Calculated properties

With r2SCAN meta-GGA, we obtain for a Zn atom (neighbours O at 1.87, 2.02, 2.08 and 2.20 Å; H at 1.69 Å; nearest metal In at 2.90 Å; 1.69 Å from the defect) at interstitial H (charge 0; as H on metal; nearest metals Zn at 1.7 Å, In at 2.4 Å, Zn at 2.7 Å, Zn at 3.0 Å and Zn at 3.8 Å) in amorphous InGaZnO4 of low density (5.53 g/cm³) (remark: a learned potential made the glass; the structure isn't a minimum in HSE06; the isotropic part lacks core polarization; this form is never the stable one in HSE06) a ⁶⁷Zn Fermi contact coupling constant of -63.9 MHz, a smallest-magnitude principal value of the ⁶⁷Zn hyperfine tensor of -39.4 MHz, a ⁶⁷Zn hyperfine tensor eigenvalue of second-largest magnitude of -66.8 MHz and a largest-magnitude principal value of the ⁶⁷Zn hyperfine tensor of -85.6 MHz.
Calculations on a Zn atom (neighbours O at 1.94, 1.98 and 2.05 Å; nearest metal Ga at 2.55 Å; 1.72 Å from the defect) at an O vacancy (charge +1; the missing O was bonded to 1 Ga and 2 Zn; nearest metals Ga at 1.6 Å, Zn at 1.7 Å, Zn at 2.6 Å, Ga at 3.0 Å and Zn at 3.7 Å) in amorphous indium gallium zinc oxide with an atomic ratio of In:Ga:Zn = 1:3:6 with LAK on r2SCAN geometries (remark: not checked against measurements; a learned potential made the glass; the isotropic part lacks core polarization; this form is never the stable one in HSE06) yield a ⁶⁷Zn Fermi contact coupling constant of 305 MHz, a smallest-magnitude principal value of the ⁶⁷Zn hyperfine tensor of 290 MHz, a ⁶⁷Zn hyperfine tensor eigenvalue of second-largest magnitude of 293 MHz and a largest-magnitude principal value of the ⁶⁷Zn hyperfine tensor of 332 MHz.
Calculations on a Zn atom (neighbours O at 1.85, 1.86 and 2.02 Å; nearest metal In at 3.05 Å; 2.39 Å from the defect) at an O vacancy (charge +1; the missing O was bonded to 1 In, 1 Ga and 2 Zn; nearest metals In at 1.8 Å, Zn at 2.4 Å, Zn at 2.4 Å, Ga at 2.7 Å and Zn at 3.4 Å) in amorphous In-Ga-Zn oxide (In:Ga:Zn = 1:1:2) with r2SCAN meta-GGA (remark: not checked against measurements; a learned potential made the glass; the isotropic part lacks core polarization; this form is never the stable one in HSE06) yield a ⁶⁷Zn Fermi contact coupling constant of -6.4 MHz, a smallest-magnitude principal value of the ⁶⁷Zn hyperfine tensor of 1.6 MHz, a ⁶⁷Zn hyperfine tensor eigenvalue of second-largest magnitude of -6.8 MHz and a largest-magnitude principal value of the ⁶⁷Zn hyperfine tensor of -13.9 MHz.
Calculations on a Zn atom (neighbours O at 1.85, 2.02 and 2.07 Å; H at 1.67 Å; nearest metal Ga at 2.75 Å; 1.67 Å from the defect) at interstitial H (charge 0; as H on metal; nearest metals Zn at 1.7 Å, Zn at 1.8 Å, Zn at 3.1 Å, Zn at 3.3 Å and Ga at 3.3 Å) in amorphous gallium zinc oxide with an atomic Ga:Zn ratio of 1:5 with r2SCAN meta-GGA (remark: a learned potential made the glass; the structure isn't a minimum in HSE06; the isotropic part lacks core polarization; this form is never the stable one in HSE06) yield a ⁶⁷Zn Fermi contact coupling constant of 5.5 MHz, a smallest-magnitude principal value of the ⁶⁷Zn hyperfine tensor of 3.0 MHz, a ⁶⁷Zn hyperfine tensor eigenvalue of second-largest magnitude of -4.3 MHz and a largest-magnitude principal value of the ⁶⁷Zn hyperfine tensor of 17.8 MHz.
Calculations on a Zn atom (neighbours O at 1.90, 1.93 and 2.01 Å; nearest metal Zn at 2.75 Å; 1.76 Å from the defect) at an O vacancy (charge +1; the missing O was bonded to 1 In and 2 Zn; nearest metals Zn at 1.8 Å, In at 1.9 Å, Zn at 1.9 Å, Zn at 2.9 Å and In at 3.0 Å) in amorphous indium gallium zinc oxide with an atomic ratio of In:Ga:Zn = 1:1:4 with r2SCAN meta-GGA (remark: not checked against measurements; a learned potential made the glass; the isotropic part lacks core polarization; this form is never the stable one in HSE06) yield a ⁶⁷Zn Fermi contact coupling constant of 82.0 MHz, a smallest-magnitude principal value of the ⁶⁷Zn hyperfine tensor of 73.0 MHz, a ⁶⁷Zn hyperfine tensor eigenvalue of second-largest magnitude of 75.0 MHz and a largest-magnitude principal value of the ⁶⁷Zn hyperfine tensor of 98.0 MHz.
With r2SCAN meta-GGA, we obtain for a Zn atom (neighbours O at 1.87, 1.91 and 1.92 Å; nearest metal Ga at 2.84 Å; 2.53 Å from the defect) at an O vacancy holding one H (charge 0; as H on metal; the missing O was bonded to 2 Ga and 1 Zn; nearest metals Zn at 1.9 Å, Ga at 2.0 Å, Ga at 2.0 Å, Zn at 2.5 Å and Ga at 3.3 Å) in amorphous gallium zinc oxide with an atomic Ga:Zn ratio of 1:2 (remark: not checked against measurements; a learned potential made the glass; it may ionize in a larger cell; the isotropic part lacks core polarization; this form is never the stable one in HSE06) a ⁶⁷Zn Fermi contact coupling constant of 50.3 MHz, a smallest-magnitude principal value of the ⁶⁷Zn hyperfine tensor of 43.1 MHz, a ⁶⁷Zn hyperfine tensor eigenvalue of second-largest magnitude of 44.2 MHz and a largest-magnitude principal value of the ⁶⁷Zn hyperfine tensor of 63.8 MHz.
With LAK on r2SCAN geometries, we obtain for a Zn atom (neighbours O at 1.99, 2.02 and 2.04 Å; H at 1.71 Å; nearest metal Zn at 2.90 Å; 1.71 Å from the defect) at an O vacancy holding one H (charge 0; as H on metal; the missing O was bonded to 2 Ga and 2 Zn; nearest metals Ga at 1.9 Å, Zn at 2.1 Å, Ga at 2.1 Å, Zn at 3.2 Å and Ga at 3.2 Å) in amorphous gallium zinc oxide with an atomic Ga:Zn ratio of 2:1 (remark: not checked against measurements; a learned potential made the glass; the isotropic part lacks core polarization; this form is never the stable one in HSE06) a ⁶⁷Zn Fermi contact coupling constant of 44.1 MHz, a smallest-magnitude principal value of the ⁶⁷Zn hyperfine tensor of 41.2 MHz, a ⁶⁷Zn hyperfine tensor eigenvalue of second-largest magnitude of 42.2 MHz and a largest-magnitude principal value of the ⁶⁷Zn hyperfine tensor of 49.1 MHz.
With LAK on r2SCAN geometries, we obtain for a Zn atom (neighbours O at 1.92, 1.94 and 2.00 Å; nearest metal Ga at 2.86 Å; 3.33 Å from the defect) at an O vacancy holding one H (charge 0; as H on metal; the missing O was bonded to 1 In and 3 Zn; nearest metals Zn at 1.9 Å, Zn at 2.2 Å, In at 2.2 Å, Zn at 2.4 Å and Zn at 3.2 Å) in amorphous indium gallium zinc oxide with an atomic ratio of In:Ga:Zn = 2:1:3 (remark: not checked against measurements; a learned potential made the glass; it may ionize in a larger cell; the isotropic part lacks core polarization; this form is never the stable one in HSE06) a ⁶⁷Zn Fermi contact coupling constant of 69.0 MHz, a smallest-magnitude principal value of the ⁶⁷Zn hyperfine tensor of 59.0 MHz, a ⁶⁷Zn hyperfine tensor eigenvalue of second-largest magnitude of 63.0 MHz and a largest-magnitude principal value of the ⁶⁷Zn hyperfine tensor of 85.0 MHz.